First-principles data

Formula  Symmetry  Case  Functional  Remark  Result
diamond cubic Si  Fd-3m  (Co_i + Zn_Si) complex, charge 0, spin 1/2, about Cs symmetry, nucleus: Si with 4 Si at 2.33 to 2.39 Å and 1 Co at 2.46 Å, 2.46 Å from the atom with the most spin  HSE06  the ground state is unsure; may be spin-contaminated  Voronoi spin population of the atom 0.001 electrons; s-orbital spin population in the atom's PAW sphere 0.002 electrons; atomic p spin population ρp (PAW sphere) 0.011 electrons; d-projected spin magnetization within the atom's PAW sphere -0.007 electrons
4H-SiC  -  (Si_C + As_Si) complex, 4H polytype, charge 0, spin 1/2, on the hexagonal site of C and the quasi-cubic site of Si, about Cs symmetry, nucleus: C with 4 Si at 1.88 to 1.89 Å, 5.25 Å from the atom with the most spin  r²SCAN on HSE06 geometries  this charge is never the stable one  Voronoi spin population of the atom 0.003 electrons
monoclinic HfO2  -  (Ti_Hf + Lu_Hf) complex, charge 0, spin 1/2, about C1 symmetry, nucleus: Hf with 7 O at 2.04 to 2.23 Å, 2.23 Å from the atom with the most spin  DD-PBE0 on HSE06 geometries  -  Voronoi spin population of the atom -0.010 electrons
ordered Hf0.5Zr0.5O2  Pc  (F_O + Al_Hf) complex, polar orthorhombic phase, Hf and Zr in alternate (001) planes, charge -1, spin 1/2, on the O site with 2 Hf and 1 Zr at a mean 2.11 Å, about C1 symmetry, nucleus: Zr with 6 O at 2.05 to 2.25 Å and 1 F at 2.56 Å, with the most spin  r²SCAN on HSE06 geometries  -  Voronoi spin population of the atom 0.442 electrons
zincblende GaAs  -  Co_i, charge +1, spin 1, about Td symmetry, nucleus: Ga with 4 As at 2.45 to 2.47 Å, 4.71 Å from the atom with the most spin, mean of 12 alike  HSE06  -  Voronoi spin population of the atom 0.005 electrons; s-orbital spin population in the atom's PAW sphere 0.001 electrons; atomic p spin population ρp (PAW sphere) 0.003 electrons
m-ZrO2  -  (Sc_Zr + La_Zr) complex, charge -1, spin 1/2, about C1 symmetry, nucleus: La with 7 O at 2.25 to 2.48 Å, part of the defect, 2.37 Å from the atom with the most spin  PBEsol on HSE06 geometries  this charge is never the stable one  Voronoi spin population of the atom 0.026 electrons